TASK run on HfAl2Mn3 [P4/mmm], +5.4% shear strain between [100] and [001] finished: total magnetic moment per atom = 1.66 μ_B/atom
DFT-r2SCAN run on Ca2Co3Cu [R-3m], on the lattice of Ca2Co3Au finished: total magnetic moment per atom = 0.66 μ_B/atom